First-principles data

Compound  System  Functional  Remark  Zero-point energy contribution to the forward reaction barrier for hydrogen (¹H) [eV]  Change in forward barrier height due to zero-point energy, deuterated [eV]  Change in reverse barrier height due to zero-point energy, H case [eV]  ΔZPE of the reverse barrier with deuterium [eV]  ZPE correction to the reaction energy (H) [eV]  ΔE_ZPE (reaction, D) [eV]
oxygen vacancy near the a-SiO2/a-InGaZnO4 interface (model 2)  5.3 Å into the amorphous SiO2 from interface 2, total charge +1, reaction: among the atoms of Si-H-Si, a step that breaks O-Si and Si-H and forms Si-Si and O-H  r2SCAN meta-GGA  one path at one site in one model; a more direct path may be much lower; an end point may not be fully relaxed; may include a change elsewhere in the stack; more than one step, with one saddle converged; the path dips below its start; the products have a lower arrangement; only H's modes are counted; not checked against measurements  -0.084  -0.060  -0.135  -0.095  0.050  0.036
a Si dangling bond (backed by three C) near the interface of SiO2 on 4H-SiC(1-100)  0.2 Å into the 4H-SiC from interface 1, total charge 0, reaction: Si• + H2 → Si-H + H  r2SCAN meta-GGA  one path at one site in one model; the end was held apart, and is no minimum; a doubtful saddle; no saddle lies above both ends; only H's modes are counted; the same calculation in HSE06 missed its lab check  -0.060  -0.043  0.000  0.000  -0.060  -0.043
near-interface V_O, a-Al2O3 on bixbyite In2O3(001)  1.9 Å into the amorphous Al2O3 from interface 1, total charge 0, reaction: the O vacancy + H2 → 2 H on its cations  r2SCAN meta-GGA  one path at one site in one model; only H's modes are counted; not checked against measurements  -0.133  -0.094  -0.159  -0.113  0.026  0.018
oxygen vacancy near the a-HfO2/a-In3GaZn2O8 interface  1.4 Å into the amorphous HfO2 from interface 2, total charge 0, reaction: the O vacancy + H2 → 2 H on its cations  r2SCAN meta-GGA  one path at one site in one model; the H2 is bound to the site; the start is hardly a minimum; only H's modes are counted, with one too many at the saddle; not checked against measurements  -0.029  -0.020  0.010  0.007  -0.039  -0.027